Relaxed structures from a DFT study of interstitial N at the Si core of the basal 90° Shockley partial in SiC (P63mc)

They can include metastable forms and reference structures, such as a clean host or a free molecule. Learned potentials proposed many of the starting structures, and made any amorphous part.

The defect in the dipole's cell (C448NSi448, charge +3), relaxed in r2SCAN:
897
Lattice="19.5304 -20.1947 -1.4829 17.7455 20.1947 1.5496 0 0 12.3107" pbc="T T T"
C 7.012 -2.977 -0.084
Si 5.333 -2.251 -0.099
C 19.094 -17.97 -0.013
Si 20.899 -17.344 -0.021
C 20.979 -15.45 -0.001
C 15.679 -15.428 0.007
Si 17.461 -14.799 0.007
Si 22.775 -14.827 0.001
C 17.497 -12.907 0.022
C 22.813 -12.921 0.024
Si 15.737 -12.273 0.025
Si 21.043 -12.285 0.024
Si 26.389 -12.324 0.044
C 10.43 -10.414 0.029
C 15.738 -10.396 0.038
C 21.056 -10.387 0.039
C 26.4 -10.403 0.048
Si 13.966 -9.774 0.038
Si 19.277 -9.756 0.041
Si 24.622 -9.754 0.045
C 8.651 -7.948 0.005
C 29.985 -7.85 0.048
Si 10.423 -7.351 0.038
C 31.824 -5.33 0.038
Si 6.937 -4.848 -0.032
Si 28.193 -4.62 0.041
C 33.737 -2.815 0.015
C 28.183 -2.624 0.021
Si 31.977 -2.172 0.014
C 13.946 -7.898 0.052
C 19.26 -7.857 0.056
C 24.622 -7.83 0.055
Si 15.701 -7.255 0.059
Si 21.032 -7.226 0.057
Si 26.405 -7.195 0.059
C 10.416 -5.506 0.061
C 15.652 -5.372 0.078
C 20.987 -5.327 0.071
C 26.394 -5.258 0.066
Si 12.143 -4.816 0.081
Si 17.398 -4.725 0.078
Si 22.756 -4.685 0.075
C 12.087 -2.933 0.126
C 17.285 -2.832 0.094
C 22.662 -2.778 0.092
Si 15.483 -2.217 0.111
Si 20.806 -2.182 0.086
Si 26.247 -2.113 0.088
C 15.255 -0.333 0.135
C 20.573 -0.296 0.075
C 25.774 -0.25 0.122
Si 18.754 0.33 0.09
Si 23.969 0.392 0.109
Si 10.322 -2.406 0.154
Si 13.423 0.279 0.188
C 9.897 -0.573 0.449
C 8.309 -0.558 1.101
Si 7.891 -2.389 1.442
C 2.923 -0.316 1.425
Si 4.756 0.293 1.372
C 4.933 2.184 1.436
Si 6.775 2.765 1.44
Si 18.242 -17.331 1.527
C 23.653 -15.472 1.536
C 18.322 -15.442 1.542
Si 14.827 -14.78 1.549
Si 20.11 -14.81 1.541
Si 7.769 -7.344 1.538
C 7.782 -5.491 1.521
C 4.436 -2.873 1.452
C 31.006 -2.767 1.55
Si 2.713 -2.212 1.46
Si 34.673 -2.191 1.55
Si 29.217 -2.117 1.544
C 34.866 -0.295 1.533
C 29.448 -0.202 1.464
Si 36.68 0.334 1.527
Si 31.355 0.394 1.517
C 31.561 2.269 1.545
Si 33.354 2.883 1.547
C 6.817 4.674 1.495
C 12.211 9.768 1.55
Si 10.436 10.416 1.541
C 15.803 12.309 1.534
C 21.102 12.289 1.535
Si 17.588 12.933 1.531
Si 22.874 12.894 1.536
Si 12.251 12.955 1.533
C 17.646 14.827 1.513
C 22.91 14.768 1.513
Si 14.11 15.475 1.515
Si 19.438 15.455 1.506
C 19.552 17.352 1.478
Si 17.811 17.995 1.485
C 14.851 -12.9 1.561
C 20.15 -12.911 1.559
C 25.487 -12.949 1.576
Si 13.093 -12.265 1.563
Si 18.385 -12.279 1.562
Si 23.713 -12.298 1.567
C 13.089 -10.404 1.573
C 18.391 -10.39 1.577
C 23.728 -10.389 1.58
Si 11.316 -9.801 1.57
Si 16.618 -9.76 1.579
Si 21.948 -9.752 1.581
Si 27.295 -9.764 1.59
C 11.306 -7.943 1.578
C 16.595 -7.871 1.594
C 21.939 -7.842 1.594
C 27.304 -7.832 1.592
Si 13.058 -7.293 1.593
Si 18.359 -7.238 1.597
Si 23.719 -7.208 1.596
Si 29.095 -7.212 1.582
C 13.024 -5.422 1.616
C 18.306 -5.349 1.613
C 23.691 -5.293 1.609
C 29.117 -5.285 1.567
Si 9.545 -4.914 1.601
Si 14.757 -4.749 1.622
Si 20.063 -4.709 1.612
Si 30.938 -4.687 1.572
Si 25.476 -4.645 1.621
C 14.657 -2.858 1.649
C 19.949 -2.811 1.623
Si 18.129 -2.197 1.631
Si 23.515 -2.128 1.648
C 17.921 -0.311 1.638
C 23.153 -0.246 1.638
Si 21.363 0.357 1.62
Si 26.321 0.613 1.604
C 10.508 2.084 1.645
C 15.933 2.204 1.635
C 21.224 2.247 1.61
C 26.444 2.404 1.587
Si 12.3 2.767 1.641
Si 17.688 2.844 1.619
Si 22.94 2.929 1.604
Si 28.183 3.021 1.551
C 12.235 4.669 1.599
C 17.611 4.731 1.596
C 22.906 4.792 1.584
C 28.177 4.858 1.564
Si 8.625 5.281 1.56
Si 14.017 5.329 1.595
Si 19.368 5.378 1.59
Si 24.652 5.444 1.591
Si 29.948 5.456 1.562
C 8.635 7.213 1.553
C 13.993 7.236 1.574
C 19.338 7.266 1.573
C 24.643 7.305 1.578
C 29.953 7.318 1.572
Si 12.205 7.855 1.567
Si 17.555 7.885 1.571
Si 22.865 7.909 1.572
Si 28.181 7.93 1.574
C 17.552 9.774 1.555
C 22.858 9.774 1.559
Si 15.777 10.406 1.551
Si 21.088 10.406 1.553
Si 26.399 10.388 1.566
C 9.559 -3.086 1.664
C 25.432 -2.703 1.67
Si 12.869 -2.259 1.674
Si 16.1 0.312 1.663
C 12.578 -0.377 1.755
Si 10.703 0.185 1.888
Si 7.491 0.207 2.749
C 5.616 -0.359 2.882
Si 6.937 -4.848 3.045
C 7.012 -2.977 2.994
Si 5.334 -2.251 2.978
C 32.196 -0.271 3.045
N 25.492 0.128 2.969
Si 2.069 0.322 2.974
Si 28.77 0.486 3.04
C 7.682 2.104 2.969
C 2.233 2.213 2.995
Si 4.053 2.826 2.983
Si 5.928 5.328 3.035
C 20.29 14.811 3.05
Si 22.072 15.426 3.044
C 16.893 17.364 3.03
C 19.091 -17.97 3.064
Si 20.898 -17.344 3.056
C 20.978 -15.45 3.076
C 15.683 -15.426 3.084
Si 17.463 -14.798 3.082
Si 22.775 -14.827 3.078
C 17.498 -12.906 3.098
C 22.813 -12.921 3.101
Si 15.738 -12.271 3.1
Si 21.043 -12.284 3.101
Si 26.389 -12.323 3.122
C 10.43 -10.415 3.106
C 15.738 -10.394 3.114
C 21.056 -10.386 3.116
C 26.401 -10.403 3.126
Si 13.967 -9.774 3.115
Si 19.277 -9.756 3.118
Si 24.623 -9.754 3.122
C 8.651 -7.948 3.083
C 13.946 -7.898 3.13
C 19.259 -7.857 3.133
C 24.624 -7.831 3.132
C 29.981 -7.845 3.13
Si 10.423 -7.351 3.116
Si 15.702 -7.255 3.136
Si 21.031 -7.226 3.134
Si 26.41 -7.2 3.134
C 10.416 -5.505 3.138
C 20.983 -5.329 3.147
C 26.415 -5.272 3.143
C 31.821 -5.328 3.115
Si 22.751 -4.687 3.147
Si 28.244 -4.673 3.122
C 28.307 -2.767 3.111
C 33.734 -2.815 3.092
Si 31.972 -2.17 3.088
Si 34.02 0.349 3.062
C 34.192 2.236 3.079
C 28.956 2.339 3.096
Si 9.542 2.689 3.137
Si 30.747 2.927 3.089
C 9.526 4.623 3.116
C 14.933 4.71 3.139
C 20.268 4.75 3.133
C 25.544 4.812 3.128
C 30.793 4.797 3.099
Si 11.318 5.291 3.128
Si 16.703 5.357 3.132
Si 22.013 5.408 3.128
Si 27.295 5.471 3.106
C 11.311 7.214 3.107
C 16.672 7.254 3.113
C 21.992 7.283 3.114
C 27.293 7.324 3.109
Si 9.531 7.853 3.093
Si 14.883 7.87 3.11
Si 20.213 7.897 3.111
Si 25.519 7.924 3.112
C 9.54 9.777 3.081
C 14.885 9.77 3.092
C 20.208 9.775 3.095
C 25.513 9.777 3.105
Si 13.108 10.405 3.087
Si 18.437 10.409 3.091
Si 23.738 10.395 3.096
C 13.132 12.32 3.074
C 18.459 12.303 3.073
C 23.742 12.264 3.079
Si 14.925 12.938 3.071
Si 20.236 12.924 3.07
C 14.98 14.839 3.056
Si 16.784 15.464 3.05
C 15.652 -5.372 3.156
Si 12.143 -4.816 3.159
Si 17.399 -4.724 3.155
C 12.087 -2.932 3.204
C 17.287 -2.83 3.172
C 22.638 -2.786 3.16
Si 10.322 -2.406 3.231
Si 15.484 -2.216 3.189
Si 20.795 -2.178 3.163
Si 26.495 -2.198 3.193
C 15.258 -0.332 3.214
C 20.558 -0.292 3.17
Si 18.749 0.331 3.178
Si 23.858 0.492 3.183
C 13.243 2.17 3.191
C 18.593 2.222 3.162
C 23.795 2.343 3.152
Si 15.013 2.819 3.171
Si 20.332 2.87 3.151
Si 25.544 2.951 3.163
Si 13.425 0.279 3.266
C 26.831 -0.327 3.401
C 9.897 -0.573 3.527
C 8.309 -0.558 4.178
Si 4.757 0.293 4.449
C 4.436 -2.873 4.529
Si 7.891 -2.389 4.519
Si 2.713 -2.212 4.537
C 2.925 -0.317 4.502
C 29.606 -0.226 4.538
C 4.933 2.184 4.513
Si 6.776 2.765 4.518
C 17.993 19.892 4.547
Si 18.244 -17.329 4.606
C 23.653 -15.472 4.613
C 18.322 -15.44 4.619
Si 14.841 -14.763 4.625
Si 20.11 -14.809 4.618
C 14.858 -12.889 4.639
C 20.15 -12.911 4.636
Si 13.094 -12.265 4.64
Si 18.385 -12.278 4.639
Si 23.713 -12.298 4.645
Si 11.316 -9.8 4.647
Si 7.769 -7.344 4.616
C 7.782 -5.491 4.599
C 31.024 -2.783 4.648
Si 34.668 -2.191 4.628
Si 29.251 -2.121 4.635
C 34.848 -0.292 4.609
Si 36.673 0.335 4.604
Si 31.402 0.383 4.581
C 31.575 2.268 4.619
Si 33.36 2.885 4.618
Si 28.166 3.039 4.642
C 6.817 4.674 4.572
C 28.176 4.87 4.64
Si 8.625 5.281 4.637
Si 29.949 5.46 4.639
C 8.635 7.213 4.631
C 29.953 7.321 4.649
Si 12.204 7.855 4.645
Si 17.554 7.885 4.65
Si 28.18 7.928 4.649
C 12.211 9.769 4.628
C 17.551 9.774 4.633
C 22.858 9.773 4.637
Si 10.435 10.418 4.621
Si 15.777 10.406 4.629
Si 21.088 10.406 4.631
Si 26.399 10.388 4.644
C 15.803 12.309 4.613
C 21.102 12.289 4.613
Si 17.587 12.933 4.609
Si 22.874 12.894 4.613
Si 12.249 12.956 4.61
C 17.646 14.827 4.592
C 22.91 14.768 4.591
Si 14.108 15.476 4.593
Si 19.438 15.455 4.584
C 19.551 17.352 4.556
Si 17.81 17.995 4.564
C 25.487 -12.949 4.654
C 13.089 -10.404 4.651
C 18.391 -10.39 4.654
C 23.728 -10.389 4.658
Si 16.618 -9.76 4.656
Si 21.947 -9.753 4.658
Si 27.295 -9.764 4.669
C 11.306 -7.943 4.655
C 16.595 -7.872 4.672
C 21.938 -7.844 4.671
C 27.304 -7.832 4.674
Si 13.058 -7.293 4.67
Si 18.359 -7.239 4.674
Si 23.716 -7.211 4.672
Si 29.095 -7.212 4.676
C 13.024 -5.422 4.694
C 18.306 -5.349 4.69
C 23.685 -5.299 4.681
C 29.12 -5.285 4.677
Si 9.545 -4.914 4.678
Si 14.757 -4.749 4.699
Si 20.063 -4.709 4.69
Si 25.468 -4.656 4.675
Si 30.944 -4.693 4.659
C 9.559 -3.086 4.742
C 14.657 -2.857 4.727
C 19.948 -2.812 4.703
C 25.408 -2.721 4.672
Si 18.128 -2.197 4.712
Si 23.513 -2.146 4.679
C 17.92 -0.312 4.724
C 23.188 -0.263 4.708
Si 16.099 0.312 4.745
Si 21.373 0.355 4.712
C 10.508 2.084 4.723
C 15.934 2.204 4.715
C 21.227 2.245 4.697
C 26.436 2.362 4.701
Si 12.3 2.767 4.718
Si 17.688 2.844 4.7
Si 22.94 2.931 4.694
C 12.235 4.669 4.676
C 17.61 4.731 4.676
C 22.907 4.794 4.678
Si 14.017 5.329 4.673
Si 19.368 5.378 4.67
Si 24.653 5.444 4.661
C 13.993 7.237 4.651
C 19.338 7.266 4.653
C 24.644 7.305 4.652
Si 22.865 7.908 4.651
Si 12.869 -2.259 4.751
C 12.578 -0.377 4.832
Si 10.703 0.185 4.966
Si 26.788 0.581 5.074
Si 7.491 0.207 5.826
C 5.616 -0.359 5.96
Si 2.07 0.323 6.05
Si 28.866 0.589 6.045
C 7.682 2.104 6.046
C 19.095 -17.969 6.141
Si 20.9 -17.343 6.133
Si 6.937 -4.848 6.123
C 7.012 -2.977 6.071
Si 5.334 -2.251 6.056
C 32.188 -0.27 6.142
C 2.233 2.214 6.071
Si 4.053 2.826 6.061
Si 5.928 5.328 6.113
Si 14.925 12.939 6.149
Si 20.236 12.924 6.148
C 14.979 14.84 6.135
C 20.291 14.811 6.127
Si 22.073 15.427 6.121
Si 16.783 15.464 6.128
C 16.89 17.365 6.108
C 15.685 -15.422 6.163
C 20.979 -15.45 6.153
Si 17.467 -14.795 6.162
Si 22.775 -14.827 6.156
C 17.499 -12.905 6.177
C 22.813 -12.921 6.179
Si 15.74 -12.269 6.179
Si 21.043 -12.285 6.178
Si 26.388 -12.324 6.2
C 10.43 -10.412 6.183
C 15.738 -10.393 6.193
C 21.055 -10.387 6.193
C 26.4 -10.403 6.204
Si 13.967 -9.773 6.193
Si 19.277 -9.756 6.196
Si 24.622 -9.755 6.2
C 8.651 -7.948 6.16
C 13.946 -7.898 6.207
C 19.259 -7.857 6.21
C 24.621 -7.832 6.21
C 29.984 -7.849 6.213
Si 10.424 -7.351 6.193
Si 15.701 -7.255 6.213
Si 21.031 -7.227 6.212
Si 26.405 -7.196 6.211
C 10.416 -5.505 6.216
C 15.652 -5.372 6.233
C 20.985 -5.329 6.225
C 26.392 -5.26 6.218
C 31.824 -5.328 6.2
Si 12.143 -4.816 6.237
Si 17.398 -4.725 6.233
Si 22.754 -4.689 6.224
Si 28.191 -4.62 6.197
C 22.658 -2.781 6.232
C 33.735 -2.813 6.176
C 28.178 -2.621 6.18
Si 20.805 -2.184 6.241
Si 31.974 -2.172 6.174
Si 26.233 -2.125 6.243
Si 23.975 0.393 6.238
Si 34.026 0.353 6.152
C 18.597 2.221 6.243
C 34.191 2.239 6.159
C 23.852 2.28 6.223
C 29.04 2.423 6.165
Si 9.542 2.689 6.215
Si 15.012 2.819 6.25
Si 20.336 2.868 6.233
Si 25.549 2.994 6.205
Si 30.789 2.972 6.159
C 9.525 4.623 6.194
C 14.933 4.71 6.217
C 20.269 4.749 6.214
C 25.544 4.835 6.204
C 30.818 4.829 6.175
Si 11.318 5.291 6.206
Si 16.702 5.358 6.211
Si 22.014 5.41 6.21
Si 27.299 5.476 6.184
C 11.311 7.214 6.185
C 16.671 7.254 6.191
C 21.992 7.284 6.194
C 27.296 7.326 6.189
Si 9.53 7.853 6.171
Si 14.883 7.87 6.188
Si 20.213 7.897 6.189
Si 25.519 7.923 6.189
C 9.54 9.778 6.16
C 14.884 9.771 6.17
C 20.208 9.776 6.173
C 25.513 9.777 6.183
Si 13.108 10.406 6.165
Si 18.437 10.409 6.168
Si 23.738 10.396 6.174
C 13.131 12.322 6.153
C 18.459 12.303 6.151
C 23.742 12.264 6.157
C 12.087 -2.933 6.281
C 17.285 -2.832 6.25
Si 10.322 -2.406 6.309
Si 15.483 -2.217 6.267
C 15.255 -0.333 6.293
C 20.581 -0.297 6.258
C 25.75 -0.265 6.311
Si 13.424 0.279 6.344
Si 18.758 0.33 6.261
C 13.243 2.17 6.269
C 9.897 -0.574 6.604
C 8.309 -0.558 7.256
Si 4.756 0.294 7.527
C 4.436 -2.872 7.607
Si 7.891 -2.389 7.597
Si 2.713 -2.211 7.614
C 2.923 -0.316 7.58
C 29.466 -0.2 7.641
C 4.933 2.184 7.591
Si 6.775 2.765 7.595
C 6.817 4.674 7.65
C 19.552 17.352 7.633
Si 17.811 17.996 7.64
C 17.995 19.893 7.621
Si 18.249 -17.328 7.684
C 23.653 -15.472 7.691
C 18.325 -15.439 7.698
Si 14.838 -14.77 7.704
Si 20.112 -14.809 7.697
C 14.854 -12.894 7.716
C 20.151 -12.91 7.714
C 25.487 -12.949 7.732
Si 13.093 -12.263 7.718
Si 18.386 -12.278 7.718
Si 23.713 -12.298 7.723
C 13.089 -10.403 7.728
C 18.391 -10.39 7.732
C 23.727 -10.39 7.736
Si 11.316 -9.799 7.725
Si 16.618 -9.76 7.735
Si 21.946 -9.755 7.736
Si 27.294 -9.762 7.745
C 11.306 -7.942 7.733
C 16.594 -7.872 7.75
C 21.935 -7.847 7.749
C 27.302 -7.828 7.749
Si 7.769 -7.343 7.693
Si 13.058 -7.293 7.748
Si 29.089 -7.201 7.745
C 7.782 -5.491 7.676
C 29.104 -5.258 7.737
Si 30.932 -4.68 7.732
C 30.99 -2.759 7.714
Si 34.675 -2.19 7.705
Si 29.193 -2.11 7.71
C 34.867 -0.292 7.684
Si 36.682 0.335 7.68
Si 31.426 0.413 7.675
C 31.577 2.284 7.704
C 26.439 2.367 7.747
Si 33.372 2.893 7.702
Si 28.184 3.022 7.698
C 22.917 4.776 7.747
C 28.175 4.856 7.722
Si 8.624 5.281 7.715
Si 19.367 5.377 7.748
Si 24.655 5.447 7.739
Si 29.95 5.46 7.714
C 8.635 7.213 7.709
C 13.992 7.237 7.729
C 19.337 7.266 7.73
C 24.643 7.307 7.73
C 29.952 7.32 7.728
Si 12.204 7.855 7.722
Si 17.554 7.885 7.727
Si 22.865 7.91 7.729
Si 28.181 7.933 7.727
C 12.211 9.769 7.706
C 17.552 9.774 7.71
C 22.858 9.775 7.715
Si 10.435 10.417 7.701
Si 15.777 10.406 7.706
Si 21.088 10.406 7.709
Si 26.399 10.389 7.721
C 15.803 12.309 7.69
C 21.102 12.289 7.69
Si 17.588 12.933 7.687
Si 22.874 12.894 7.691
Si 12.251 12.956 7.692
C 17.646 14.827 7.669
C 22.91 14.768 7.669
Si 14.109 15.476 7.673
Si 19.438 15.455 7.662
Si 18.358 -7.24 7.752
Si 23.713 -7.216 7.751
C 13.024 -5.422 7.771
C 18.305 -5.351 7.768
C 23.678 -5.307 7.762
Si 9.545 -4.914 7.756
Si 14.757 -4.75 7.777
Si 20.063 -4.712 7.767
Si 25.458 -4.665 7.769
C 9.559 -3.085 7.82
C 14.656 -2.858 7.805
C 19.949 -2.816 7.778
C 25.382 -2.747 7.796
Si 12.869 -2.259 7.829
Si 18.129 -2.2 7.788
Si 23.506 -2.164 7.786
C 17.92 -0.314 7.8
C 23.244 -0.267 7.809
Si 16.099 0.311 7.821
Si 21.403 0.354 7.797
Si 26.403 0.564 7.795
C 10.507 2.083 7.801
C 15.934 2.203 7.792
C 21.246 2.24 7.773
Si 12.299 2.767 7.796
Si 17.689 2.844 7.778
Si 22.967 2.907 7.758
C 12.235 4.669 7.754
C 17.61 4.731 7.753
Si 14.016 5.329 7.751
C 12.577 -0.378 7.91
Si 10.702 0.185 8.043
Si 7.491 0.207 8.904
C 5.616 -0.359 9.037
C 7.012 -2.977 9.149
Si 5.334 -2.251 9.133
Si 2.069 0.323 9.129
C 7.682 2.104 9.124
C 2.233 2.214 9.15
Si 4.053 2.826 9.139
C 19.094 -17.969 9.221
Si 20.9 -17.344 9.212
C 15.685 -15.423 9.24
C 20.979 -15.45 9.232
Si 17.466 -14.796 9.239
Si 22.775 -14.827 9.234
C 8.651 -7.948 9.239
Si 6.937 -4.848 9.201
C 33.734 -2.814 9.247
Si 31.973 -2.17 9.245
C 32.221 -0.268 9.206
Si 34.043 0.352 9.22
Si 29.056 0.575 9.21
C 34.2 2.24 9.237
Si 5.928 5.328 9.191
Si 9.53 7.853 9.249
C 9.538 9.778 9.238
C 14.885 9.77 9.248
Si 13.108 10.406 9.243
Si 18.438 10.409 9.246
C 13.133 12.32 9.231
C 18.46 12.303 9.228
C 23.742 12.265 9.235
Si 14.926 12.938 9.227
Si 20.237 12.924 9.225
C 14.981 14.839 9.213
C 20.291 14.811 9.205
Si 22.073 15.427 9.199
Si 16.785 15.464 9.206
C 16.894 17.364 9.186
C 17.498 -12.905 9.254
C 22.813 -12.921 9.257
Si 15.739 -12.27 9.258
Si 21.043 -12.285 9.257
Si 26.389 -12.323 9.277
C 10.43 -10.412 9.261
C 15.738 -10.394 9.27
C 21.055 -10.388 9.272
C 26.401 -10.402 9.282
Si 13.966 -9.774 9.271
Si 19.276 -9.757 9.274
Si 24.622 -9.755 9.278
C 13.946 -7.898 9.285
C 19.257 -7.86 9.289
C 24.621 -7.833 9.288
C 29.98 -7.839 9.285
Si 10.423 -7.351 9.271
Si 15.701 -7.255 9.292
Si 21.028 -7.231 9.29
Si 26.406 -7.199 9.29
C 10.416 -5.505 9.294
C 15.652 -5.373 9.311
C 20.98 -5.335 9.303
C 26.398 -5.27 9.298
C 31.82 -5.325 9.27
Si 12.142 -4.816 9.314
Si 17.399 -4.726 9.311
Si 22.746 -4.698 9.304
Si 28.201 -4.629 9.28
C 17.287 -2.833 9.328
C 22.637 -2.795 9.317
C 28.206 -2.659 9.268
Si 15.483 -2.217 9.344
Si 20.797 -2.188 9.319
Si 26.317 -2.137 9.323
C 20.578 -0.3 9.325
Si 18.757 0.329 9.333
Si 24.017 0.437 9.334
C 13.242 2.17 9.346
C 18.602 2.22 9.317
C 23.87 2.29 9.304
C 28.982 2.376 9.256
Si 9.542 2.689 9.292
Si 15.011 2.819 9.327
Si 20.342 2.867 9.307
Si 25.572 2.99 9.312
Si 30.788 2.96 9.25
C 9.525 4.623 9.271
C 14.932 4.71 9.294
C 20.271 4.747 9.288
C 25.55 4.833 9.275
C 30.802 4.815 9.255
Si 11.317 5.291 9.284
Si 16.701 5.358 9.288
Si 22.018 5.401 9.283
Si 27.301 5.482 9.261
C 11.31 7.214 9.263
C 16.67 7.254 9.269
C 21.995 7.278 9.268
C 27.296 7.33 9.265
Si 14.883 7.87 9.265
Si 20.214 7.895 9.266
Si 25.519 7.926 9.266
C 20.209 9.774 9.25
C 25.513 9.779 9.26
Si 23.738 10.397 9.252
C 12.086 -2.933 9.359
Si 10.321 -2.406 9.386
C 15.254 -0.333 9.369
C 26.177 -0.223 9.401
Si 13.423 0.279 9.421
C 9.896 -0.574 9.682
C 8.308 -0.558 10.334
Si 4.757 0.293 10.605
C 4.436 -2.873 10.685
Si 7.891 -2.389 10.675
Si 2.713 -2.212 10.692
C 2.924 -0.316 10.658
C 29.653 -0.228 10.701
C 4.933 2.184 10.669
Si 6.775 2.765 10.673
C 6.817 4.673 10.728
C 17.647 14.826 10.747
C 22.91 14.768 10.746
Si 14.108 15.476 10.748
Si 19.439 15.455 10.74
C 19.552 17.352 10.711
Si 17.812 17.996 10.719
C 17.994 19.893 10.701
Si 18.244 -17.33 10.764
C 23.653 -15.472 10.769
C 18.322 -15.441 10.776
Si 14.836 -14.769 10.782
Si 20.11 -14.81 10.775
C 14.856 -12.893 10.794
C 20.15 -12.911 10.793
C 25.487 -12.949 10.809
Si 13.094 -12.264 10.797
Si 18.385 -12.279 10.796
Si 23.713 -12.298 10.801
C 13.089 -10.404 10.807
C 18.391 -10.391 10.811
C 23.727 -10.389 10.814
Si 11.316 -9.8 10.803
Si 16.617 -9.761 10.813
Si 21.946 -9.754 10.814
Si 27.294 -9.762 10.824
C 11.306 -7.943 10.811
C 16.594 -7.872 10.828
C 21.936 -7.846 10.827
C 27.302 -7.828 10.828
Si 7.769 -7.344 10.771
Si 13.058 -7.293 10.826
Si 18.358 -7.24 10.83
Si 23.713 -7.214 10.829
Si 29.091 -7.202 10.825
C 7.782 -5.491 10.754
C 13.024 -5.422 10.849
C 18.306 -5.351 10.847
C 23.679 -5.305 10.84
C 29.108 -5.262 10.819
Si 9.545 -4.914 10.834
Si 20.063 -4.712 10.846
Si 25.459 -4.663 10.838
Si 30.94 -4.688 10.81
C 31.012 -2.778 10.793
C 25.384 -2.743 10.848
Si 23.511 -2.169 10.85
Si 34.671 -2.191 10.783
Si 29.233 -2.113 10.783
C 23.257 -0.275 10.85
C 34.856 -0.292 10.769
Si 36.678 0.335 10.762
Si 31.457 0.39 10.756
C 21.247 2.24 10.845
C 31.585 2.273 10.778
C 26.428 2.402 10.847
Si 22.967 2.907 10.849
Si 33.371 2.891 10.779
Si 28.161 3.048 10.813
C 12.235 4.669 10.831
C 17.61 4.731 10.829
C 22.918 4.776 10.823
C 28.177 4.876 10.795
Si 8.624 5.28 10.793
Si 14.016 5.33 10.828
Si 19.368 5.378 10.823
Si 24.656 5.449 10.816
Si 29.95 5.465 10.799
C 8.635 7.212 10.786
C 13.992 7.237 10.807
C 19.338 7.266 10.806
C 24.644 7.308 10.806
C 29.954 7.324 10.805
Si 12.203 7.856 10.8
Si 17.554 7.885 10.804
Si 22.865 7.91 10.804
Si 28.181 7.932 10.806
C 12.209 9.771 10.783
C 17.552 9.774 10.788
C 22.859 9.775 10.792
Si 10.433 10.421 10.776
Si 15.778 10.406 10.784
Si 21.088 10.406 10.786
Si 26.399 10.389 10.799
C 15.804 12.309 10.768
C 21.102 12.289 10.768
Si 17.588 12.933 10.764
Si 22.874 12.894 10.769
Si 12.249 12.958 10.765
Si 14.757 -4.75 10.855
C 9.559 -3.086 10.897
C 14.656 -2.858 10.882
C 19.949 -2.816 10.859
Si 12.869 -2.259 10.907
Si 18.128 -2.199 10.866
C 17.916 -0.314 10.872
Si 16.097 0.311 10.896
Si 21.401 0.355 10.851
C 10.507 2.083 10.878
C 15.934 2.203 10.868
Si 12.299 2.767 10.873
Si 17.688 2.844 10.852
C 12.577 -0.378 10.988
Si 10.702 0.185 11.121
Si 26.674 0.578 11.056
Si 7.491 0.207 11.982
C 5.616 -0.359 12.115
Si 28.808 0.562 12.149
Si 2.07 0.322 12.207
C 7.682 2.104 12.202
C 2.234 2.214 12.228
Si 4.053 2.826 12.217
C 32.2 -0.272 12.311
Si 34.028 0.35 12.314
C 34.192 2.237 12.318
C 29.015 2.397 12.314
Si 30.774 2.957 12.32
C 9.525 4.622 12.349
C 30.81 4.818 12.33
Si 5.928 5.328 12.268
Si 27.3 5.479 12.343
C 11.31 7.214 12.34
C 16.671 7.254 12.346
C 21.993 7.283 12.343
C 27.296 7.329 12.344
Si 9.53 7.853 12.325
Si 14.883 7.87 12.343
Si 20.213 7.897 12.342
Si 25.519 7.923 12.346
C 9.539 9.778 12.314
C 14.885 9.77 12.325
C 20.208 9.775 12.328
C 25.512 9.777 12.338
Si 13.108 10.406 12.32
Si 18.438 10.409 12.324
Si 23.738 10.396 12.33
C 13.133 12.322 12.306
C 18.46 12.303 12.306
C 23.742 12.264 12.312
Si 14.926 12.938 12.303
Si 20.237 12.924 12.303
C 14.98 14.839 12.288
C 20.291 14.811 12.283
Si 22.073 15.427 12.277
Si 16.784 15.464 12.283
C 16.892 17.365 12.262
C 13.242 2.17 12.424
C 18.597 2.221 12.39
C 23.854 2.282 12.391
Si 9.542 2.689 12.37
Si 15.012 2.819 12.403
Si 20.335 2.869 12.381
Si 25.547 3.009 12.361
C 14.933 4.71 12.372
C 20.27 4.749 12.362
C 25.541 4.846 12.36
Si 11.318 5.291 12.362
Si 16.702 5.358 12.365
Si 22.015 5.409 12.357
C 17.996 19.892 13.778
